Q: What does DFT-LDA give for Br4 Cd1 V1 in C2/m, no. 12 (spins parallel)?
A: The maximum spin magnetic moment on a single atom is 2.551 Bohr magnetons.

Task: estimate the MACE-MPA-0 (machine-learned potential) result for MoWPt6Ge8 in R3.
Answer: Voigt–Reuss–Hill shear modulus 16.61 GPa, aggregate Young's modulus Y (VRH) 47.64 GPa, stiffness matrix element C11 127.8 GPa, stiffness matrix element C12 108.1 GPa, stiffness matrix element C13 112.9 GPa and stiffness matrix element C33 182.7 GPa